Simulation summary

Task: estimate the HSE06 result for Al2Si2O7 (space group C2/m).
Answer: formation energy -2.9 eV per atom
In experiments on Al2Si2O7 (metakaolinite), the formation enthalpy is -792.7 kcal/mol (298 K).

Task: estimate the r2SCAN result for the (10-17) Zr2TaRe3 surface (space group R-3m, #166).
Answer: surface energy 3.0 J/m²

Task: estimate the r2SCAN result for a neutral missing nitrogen atom in Hf2ON2 (space group Ibca, #73) (N-rich).
Answer: formation energy 4.4 eV

Task: estimate the r²SCAN+rVV10 result for the (010) CsNaSiAs2 surface (space group Cmme, #67).
Answer: semilocal ionisation energy 1.87 eV and semilocal electron affinity 0.79 eV

Q: What does r²SCAN+rVV10 give for NaGe30MoTe8Se24 (space group R3m, #160)?
A: The bulk modulus is 36 GPa.

Task: estimate the r²SCAN+rVV10 result for RbBaPdTaO6 (space group F-43m, #216).
Answer: density 7.82 g/cm³, energy above competing phases 72 meV/atom and cohesive energy 5.55 eV/atom

Task: estimate the HSE06 result for MoTe2O7 (space group P-1, #2).
Answer: theoretical least direct gap 4.13 eV and theoretical band gap with spin-orbit coupling 3.96 eV

Q: What does r2SCAN give for SrLaNiO4 (space group Cmcm, #63)?
A: The bulk modulus is 153 GPa.